At the HSE06+BSE level, trigonal sodium barium lanthanum bromide (NaBaLaBr₆) (P3, No. 143) (+1% equibiaxial strain in (0001), other strain components zero) (remark: doubtful) shows an E_B of the lowest-lying direct exciton of 0.992 eV, an E_X (lowest bright state) of 4.357 eV and a refractive index n at 589 nm with electron-hole interaction of 2.035. According to HSE06+BSE, trigonal RbLiGeF₆ (P312, No. 149) (+3% isotropic strain within the (112̄0) plane) has an E_B of the lowest-lying direct exciton of 3.207 eV, an E_X (lowest bright state) of 6.178 eV, a strong-absorption onset (α = 10 μm⁻¹) of 6.017 eV, a spectral reflectance at 589 nm of 3.168 % and a refractive index at 589 nm of 1.433. According to HSE06+BSE, Sc2GaF9 (P-3m1) (-2.4% uniaxial strain along [0001]) has an E_B of the lowest-lying direct exciton of 2.657 eV, an E_X (lowest bright state) of 6.521 eV and a refractive index n at 589 nm with electron-hole interaction of 1.511. According to HSE06+BSE, orthorhombic C₄H₁₁NO₂Te (Pmn2₁, No. 31) has an E_B of the lowest-lying direct exciton of 1.334 eV, an E_X (lowest bright state) of 3.127 eV and a refractive index n at 589 nm with electron-hole interaction of 1.861.